Simulation summary

Formula & System & Theory & Remark & Result \\
\hline
gallium zinc oxide (amorphous, 5 Ga per 1 Zn) & Ga atom (bonded to 4 O; 2.86 Å from the defect) at an O vacancy with one H 3.9 Å away (charge +1; as H on metal; the missing O was bonded to 3 Ga; the metals nearest to the vacant site are Ga at 1.8 Å, Ga at 2.1 Å, Ga at 2.4 Å, Ga at 2.9 Å and Ga at 3.2 Å) & LAK on r2SCAN geometries & such values missed their lab check; a learned potential made the glass & quadrupole coupling C_Q of ⁷¹Ga -19.2 MHz \\
amorphous In-Ga-Zn oxide (In:Ga:Zn = 3:2:1) & Ga atom (bonded to 4 O; 3.22 Å from the defect) at interstitial H (charge -1; as a hydroxyl; nearest metals Zn at 2.4 Å, Zn at 2.6 Å, Ga at 2.7 Å, In at 2.7 Å and In at 3.0 Å) & LAK on r2SCAN geometries & such values missed their lab check; a learned potential made the glass; metals trap two of the electrons, and in HSE06 such forms are almost never as stable as charge +1; includes a lasting rearrangement of the glass & quadrupole coupling C_Q of ⁷¹Ga 7.0 MHz \\
indium gallium oxide (amorphous, 1 In per 5 Ga) & Ga atom (bonded to 5 O; to 4 O without the defect; 2.76 Å from the defect) at an O vacancy (charge +2; the missing O was bonded to 3 Ga; nearest metals Ga at 1.9 Å, Ga at 2.2 Å, Ga at 2.8 Å, Ga at 3.0 Å and Ga at 3.3 Å) & LAK on r2SCAN geometries & such values missed their lab check; a learned potential made the glass; includes a lasting rearrangement of the glass & quadrupole coupling C_Q of ⁷¹Ga 27.7 MHz \\
amorphous In-Ga-Zn-O (In:Ga:Zn = 2:1:1) & Ga atom (bonded to 4 O at 1.81 to 1.95 Å) (the lower in coupling of 2 such), defect-free, quenched sample 8 & r2SCAN with semicore states & such values missed their lab check; a learned potential made the glass & quadrupole coupling C_Q of ⁷¹Ga 16.4 MHz \\
amorphous In-Ga oxide (In:Ga = 1:2) & Ga atom (bonded to 5 O; to 4 O without the defect; 2.15 Å from the defect) at an O vacancy (charge +2; the missing O was bonded to 1 In and 2 Ga; nearest metals Ga at 2.1 Å, Ga at 2.4 Å, Ga at 2.8 Å, In at 3.2 Å and Ga at 3.4 Å) & HSE06 on r2SCAN geometries & such values missed their lab check; a learned potential made the glass; includes a lasting rearrangement of the glass & quadrupole coupling C_Q of ⁷¹Ga 25.8 MHz \\
Ga$_2$O$_3$ with an amorphous structure & Ga atom (bonded to 4 O; 1.76 Å from the defect) at an O vacancy (charge +2; the missing O was bonded to 3 Ga; nearest metals Ga at 1.7 Å, Ga at 2.0 Å, Ga at 2.8 Å, Ga at 3.3 Å and Ga at 3.3 Å) & LAK on r2SCAN geometries & such values missed their lab check; a learned potential made the glass; includes a lasting rearrangement of the glass; the sign means little, as η is near 1 & quadrupole coupling C_Q of ⁷¹Ga 15.1 MHz \\
amorphous In-Ga-Zn-O (In:Ga:Zn = 1:3:6) & Ga atom (bonded to 4 O; 3.38 Å from the defect) at interstitial H (charge -1; as H on metal; nearest metals Zn at 1.6 Å, In at 2.2 Å, Zn at 2.6 Å, Ga at 2.7 Å and Ga at 3.1 Å) & HSE06 on r2SCAN geometries & such values missed their lab check; a learned potential made the glass; usually not the lowest form at this charge; includes a lasting rearrangement of the glass; the sign means little, as η is near 1 & quadrupole coupling C_Q of ⁷¹Ga -14.7 MHz \\
amorphous In-Ga-Zn-O (In:Ga:Zn = 1:4:1) & Ga atom (bonded to 5 O; 2.55 Å from the defect) at interstitial H (charge +1; as a hydroxyl; nearest metals Zn at 2.5 Å, Ga at 2.6 Å, In at 2.6 Å, Ga at 2.8 Å and Ga at 2.8 Å) & LAK on r2SCAN geometries & such values missed their lab check; a learned potential made the glass; includes a lasting rearrangement of the glass & quadrupole coupling C_Q of ⁷¹Ga 25.5 MHz \\
gallium zinc oxide (amorphous, 2 Ga per 1 Zn) & Ga atom (bonded to 4 O; 3.20 Å from the defect) at an O vacancy with two H 3.4 and 5.8 Å away (charge +2; as one H on metal and a hydroxyl; the missing O was bonded to 2 Ga and 1 Zn; the metals nearest to the vacant site are Ga at 1.7 Å, Ga at 2.0 Å, Zn at 2.2 Å, Ga at 3.3 Å and Zn at 3.4 Å) & HSE06 on r2SCAN geometries & such values missed their lab check; a learned potential made the glass; includes a lasting rearrangement of the glass & quadrupole coupling C_Q of ⁷¹Ga 9.0 MHz \\
amorphous In-Ga-Zn-O (In:Ga:Zn = 2:3:1) & Ga atom (bonded to 4 O; 2.95 Å from the defect) at an O vacancy holding two H (charge 0; as two H on metals; the missing O was bonded to 2 In and 1 Ga; nearest metals Ga at 1.8 Å, In at 2.1 Å, In at 2.5 Å, Ga at 3.0 Å and Zn at 3.0 Å) & HSE06 on r2SCAN geometries & such values missed their lab check; a learned potential made the glass; the sign means little, as η is near 1 & quadrupole coupling C_Q of ⁷¹Ga 6.8 MHz \\
indium gallium oxide (amorphous, 1 In per 1 Ga) & Ga atom (bonded to 4 O; 3.56 Å from the defect) at an O vacancy with one H 3.2 Å away (charge -1; as H on metal; the missing O was bonded to 3 In and 1 Ga; the metals nearest to the vacant site are Ga at 1.7 Å, In at 1.8 Å, In at 2.5 Å, Ga at 3.6 Å and Ga at 3.7 Å) & r2SCAN meta-GGA & such values missed their lab check; a learned potential made the glass; metals trap two of the electrons, and in HSE06 such forms are almost never as stable as charge +1 & quadrupole coupling C_Q of ⁷¹Ga 10.4 MHz; field-gradient asymmetry η 0.75 \\
InGaZnO$_4$ with an amorphous structure & Ga atom (bonded to 4 O; 3.19 Å from the defect) at an O vacancy holding one H (charge -1; as H on metal; the missing O was bonded to 2 Ga and 1 Zn; nearest metals Ga at 1.5 Å, Ga at 1.5 Å, Zn at 2.0 Å, Zn at 3.8 Å and In at 3.8 Å) & HSE06 on r2SCAN geometries & such values missed their lab check; a learned potential made the glass; metals trap two of the electrons, and in HSE06 such forms are almost never as stable as charge +1 & quadrupole coupling C_Q of ⁷¹Ga 13.5 MHz \\